Simulation summary

α-quartz O2Si [P3221], C–Sn complex (C_Si–Sn_Si), charge 0, C1 symmetry, local vibrational mode: the 2nd highest of 5, in a phonon gap; r²SCAN (remark: the structure may be metastable in r2SCAN); angle of the mode eigenvector to the crystallographic c axis at the defect's carbon atom: 32 °
4H-CSi, C–H complex (C_Si–H_i), 4H polytype, charge +1, Cs symmetry, local vibrational mode: the 3rd highest of 6; r²SCAN (remark: may lie within the host's longitudinal optical band); angle of the mode eigenvector to the crystallographic c axis at the defect's carbon atom: 20 °
beta-N4Si3 [P63/m], C–C complex (C_N–C_Si), charge 0, Cs symmetry, local vibrational mode: the highest of 3, in a phonon gap; r²SCAN (remark: may lie within the host's longitudinal optical band); angle between the c axis and the displacement of the defect C atom closest to N: 36 °
α-Al2O3, C–O complex (C_Al–O_i), charge +2, C1 symmetry, local vibrational mode: the 4th highest of 5; r²SCAN; angle of the mode eigenvector to the crystallographic c axis at the defect's oxygen atom: 84 °